* gas-phase protolysis Ru(C2H5)Cp(CO)2 + CH3OH → Ru(CH3O)Cp(CO)2 + C2H6: PW6B95-D3(BJ)//ωB97X-D3(BJ) (remark: the same calculation in ωB97M-V missed its lab check on activation energies; part of the path wasn't followed, so the barrier may be higher) singlet TS enthalpy at 298 K with respect to the isolated reactants (step 1 of 2) 157.4 kJ mol⁻¹